HSE06 predicts that an ultrathin sheet of WTe2 has a conduction band minimum below the vacuum level of 3.30 eV.

PBE0@PBE gives the (11-20) surface of InBPSb in P3m1 (3.9 Å film) a conduction band minimum below the vacuum level of 3.70 eV.

HSE06@PBE gives a (100)-oriented Li3AgCl3Br surface in I4mm, no. 107 (d_slab = 10.3 Å) a conduction band minimum below the vacuum level of 2.84 eV.

LDA gives a sheet of MoSeTe in P3m1 (1 layer) (remark: doubtful) a conduction band minimum below the vacuum level of 4.21 eV.

PBEsol gives a (100)-oriented Sr2Ca2SiGe surface in Pmn2_1, no. 31 (d_slab = 7.4 Å) a conduction band minimum below the vacuum level of 3.00 eV.

PBE predicts that a (0001) film of Ba3GaN3 (about 8 Å thick (on the ordered crystal's own axes)) has a conduction band minimum below the vacuum level of 2.29 eV.

Measurements on BN (cubic, F-43m) find an electron affinity of -0.3 eV. HSE06 predicts that a (110)-oriented c-BN surface (d_slab = 8.9 Å) has a conduction band minimum below the vacuum level of 3.85 eV.

r2SCAN predicts that a (010)-oriented GaAl2As3 surface in Imm2, no. 44 (d_slab = 12.2 Å) has a conduction band minimum below the vacuum level of 4.04 eV.

PBE0@PBE gives a (10-10)-oriented Ca2PbF6 surface in P-3m1, no. 164 (d_slab = 13.9 Å) a conduction band minimum below the vacuum level of 1.34 eV.

optB88-vdW gives a (001)-oriented CsI3 surface in Pnma, no. 62 (d_slab = 10.1 Å) a conduction band minimum below the vacuum level of 4.56 eV.

HSEsol predicts that a sheet of WMoTe4 in Cm (3 layers) (remark: doubtful) has a conduction band minimum below the vacuum level of 3.77 eV.

rSCAN predicts that an ultrathin sheet of CdMnCl4 has a conduction band minimum below the vacuum level of 3.82 eV.

LDA predicts that an ultrathin sheet of BiSbSeTe2 in R3m, no. 160 (N = 2 layers) (remark: doubtful) has a conduction band minimum below the vacuum level of 4.81 eV.

PBE predicts that a (10-10)-oriented wurtzite BP surface in P6_3mc, no. 186 (d_slab = 11.0 Å) has a conduction band minimum below the vacuum level of 4.46 eV.

Measurements on SiO2 (phase not stated) find an electron affinity of 0.9 eV. HSE06 predicts that a (100)-oriented SiO2 surface in Pna2_1, no. 33 (d_slab = 10.3 Å) has a conduction band minimum below the vacuum level of 4.26 eV.

PBE predicts that an ultrathin sheet of BiSb3Se3STe2 (remark: doubtful) has a conduction band minimum below the vacuum level of 4.90 eV.

revPBE+D3(BJ) predicts that the (110) surface of diamond (C) (15.1 Å slab, dangling bonds saturated with H) has a conduction band minimum below the vacuum level of 0.95 eV.

PBEsol gives the (010) surface of CsInTe3 in P21/c (13.3 Å film) a conduction band minimum below the vacuum level of 3.09 eV.

LDA gives an ultrathin sheet of SnPtS4 in P2/m, no. 10 (N = 2 layers) a conduction band minimum below the vacuum level of 4.93 eV.

PBE gives a (001)-oriented MnVO4 surface in P2_1/c, no. 14 (d_slab = 4.9 Å) a conduction band minimum below the vacuum level of 5.53 eV.

PBE gives a (11-20)-oriented Ga2NAs surface in P3m1, no. 156 (d_slab = 3.6 Å) a conduction band minimum below the vacuum level of 3.26 eV.

PBE+D3(BJ) gives an ultrathin sheet of Bi2Sb4Te9 in Cm, no. 8 (N = 2 layers) (remark: doubtful) a conduction band minimum below the vacuum level of 4.35 eV.

LDA predicts that a (10-10)-oriented ordered Mg0.5Zn0.5O surface in R-3m, no. 166 (d_slab = 5.2 Å) has a conduction band minimum below the vacuum level of 3.74 eV.

PBE gives a (110)-oriented ordered Mg0.75Zn0.25O surface in P4/mmm, no. 123 (d_slab = 4.2 Å) a conduction band minimum below the vacuum level of 2.08 eV.

PBE+D3(BJ) predicts that a sheet of InGaSeTe in P3m1 (2 layers) (remark: doubtful) has a conduction band minimum below the vacuum level of 4.83 eV.

PBE gives a (11-20)-oriented HgGeNAs surface in P3m1, no. 156 (d_slab = 7.7 Å) a conduction band minimum below the vacuum level of 4.25 eV.

HSE06@PBE predicts that an ultrathin sheet of ordered In0.5Ga0.5Se in P3m1, no. 156 (N = 3 layers) (remark: doubtful) has a conduction band minimum below the vacuum level of 4.24 eV.

PBE+D3(BJ) gives a film, in (100) orientation, of ordered Mg0.8Zn0.2O (film thickness ~13 Å, {211}-oriented with respect to the parent cubic axes, Sn in place of the outermost Mg) a conduction band minimum below the vacuum level of 4.22 eV.

HSE06 predicts that the (11-20) surface of In2AlSb2As in P3m1 (4.4 Å film) has a conduction band minimum below the vacuum level of 3.44 eV.

LDA predicts that an ultrathin sheet of PtSSe in P2_1/m, no. 11 (N = 2 layers) has a conduction band minimum below the vacuum level of 4.94 eV.

HSE03 predicts that a (11-20)-oriented Ga5PAs2Sb2 surface in R3m, no. 160 (d_slab = 6.2 Å) has a conduction band minimum below the vacuum level of 4.59 eV.

PBE+D3(BJ) gives a sheet of Mo3SSe5 in Cm (3 layers) (remark: doubtful) a conduction band minimum below the vacuum level of 3.74 eV.